Calculated properties

TM run on cubic Rb2NaAlH6 (space group Fm-3m), Sn_Al center, 1 of 4 replaced (remark: doubtful: the cell isn't fully relaxed) finished: net spin moment of the cell = 0.482 μB, largest spin moment on one atom = 0.100 μB
hybrid DFT (HSE06) run on orthorhombic Ga4AlN4P (space group Imm2), Al_P^0 center, 50-atom supercell, referenced to the pure elements (remark: doubtful: it includes the strain energy of another functional's geometry) finished: defect formation energy = 2.68 eV